Calculated properties

Formula  Symmetry  Method  OH adsorption energy (RPBE) [eV]
tetragonal Bi5Ca4Li4Na3(120)  I-4  RPBE  -1.57